Calculated properties

We ran PBE on Au3Cu3Sn2 (P-6m2) (-1% biaxial strain in the (0001) plane) and found that its N(E) within ~0.2 eV of E_F is 0.283 states/eV per atom and its ⟨σ_∥⟩ (tension positive) is -0.505 GPa. We ran WC on C₃GeSi₄ (R3m, No. 160) (remark: doubtful: it includes the strain energy of another functional's geometry) and found that its ΔE_f is 0.04 eV per atom. When Ni₃PdSi₄ (Pm, No. 6) (+3.6% uniaxial strain along [001], other dimensions held) is calculated with PBEsol, the N(E) within ~0.2 eV of E_F is 0.328 states/eV per atom, the strain energy per atom is 11.40 meV atom⁻¹ and the applied uniaxial stress (σ > 0 for tension) is 8.322 GPa. When AlO₄TlZn (R3m, No. 160) is calculated with PBE, the volume per atom is 12.2 Å³/atom. When AlB₂Sb₃ (P3m1, No. 156) is calculated with PET-MAD-S 1.6 (machine-learned potential) (remark: without LO-TO splitting), the highest optical phonon frequency at Γ is 583 cm^-1. When CaCdF₄ (P4/mmm, No. 123) is calculated with PBE (remark: without LO-TO splitting), the highest optical phonon frequency at Γ is 381 cm^-1. We ran PBEsol on AuCuSn₈ (C222, No. 21) and found that its N(E) within ~0.2 eV of E_F is 0.441 states/eV per atom. When orthorhombic GeNi (+1.6% uniaxial strain along [100]) is calculated with PBEsol, the N(E) within ~0.2 eV of E_F is 0.273 states/eV per atom.